[DFT-PBEsol] CoAsS (Pmn21), +3.6% shear strain between [010] and [001]: density of states within about 0.2 eV of the Fermi energy = 0.090 states/eV per atom, E_strained − E_unstrained = 7.846 meV per atom, τ = 4.886 GPa
[DFT-r2SCAN] trigonal InGaPSb (P3m1, trigonal), constrained to the InGaAsSb lattice: calculated energy band gap = 0.0 eV
[DFT-HSE06] tetragonal TiNbVBi (I4/mmm, tetragonal): density of states within about 0.4 eV of the Fermi energy = 0.511 states/eV per atom, highest zone-center phonon frequency of the computed cell = 260.2 cm-1, excess enthalpy over a mechanical mixture of P4/mmm Ti₂VBi and P4/mmm Nb₂VBi = -11.81 meV per atom
[DFT-r2SCAN] 3C-silicon carbide, +0.5% equibiaxial strain in (111): lowest zone-center optical phonon frequency (negative if imaginary) = 787.7 cm-1
[r2SCAN+D3(BJ)-ATM] rhombohedral KYS₂ (R3̄m, rhombohedral), +1% equibiaxial strain in (112̄0) (remark: without LO-TO splitting): highest phonon wavenumber at q = 0 (without LO–TO splitting) = 275 cm-1
[DFT-r2SCAN] trigonal MgHg₂Zn₃S₆ (P3m1, trigonal), P = 1.5 GPa: mean atomic volume = 22 Å³/atom
[DFT-HSE06] orthorhombic tin dioxide (Pbca, orthorhombic), +1.5% equibiaxial strain in (001), other strain components zero: mean NN distance = 2.066 Å, shortest O nearest-neighbour distance = 2.059 Å
[DFT-PBEsol] tetragonal Cs₂AlGaF₈ (I4/mmm, tetragonal): ε(0) = 8
[DFT-PBEsol] cubic CeAu₂Al (Fm3̄m, cubic): lowest zone-center optical phonon frequency (negative if imaginary) = 66.16 cm-1
[G0W0+BSE] rhombohedral gallium oxide (R3̄, rhombohedral), constrained to the Al₂O₃ lattice: n(589 nm) with excitonic effects = 1.926; vs measured: unstrained Ga2O3 (C2/m): refractive index = 1.93
[PBEsol+SOC] orthorhombic Ni₆FeSb (Cmmm, orthorhombic): net magnetization = 0.5 μB/atom
[AM05] orthorhombic Zr₂Zn₃In (Pmm2, orthorhombic): density of states within about 0.2 eV of the Fermi energy = 0.539 states/eV per atom
[DFT-HSE06] LuAuSi (P63mc): lowest zone-center optical phonon frequency (negative if imaginary) = 76.33 cm-1
[DFT-PBEsol] cubic Be₄SeO₇ (F4̄3m, cubic): mean atomic volume = 9 Å³/atom
[r2SCAN+rVV10+SOC] HfCuAl (P-6m2): mean atomic volume = 16 Å³/atom
[PET-OMAD-S (machine-learned potential)] orthorhombic HfVTi₂N₄ (Cmmm, orthorhombic): lowest zone-center optical phonon frequency (negative if imaginary) = -123.9 cm-1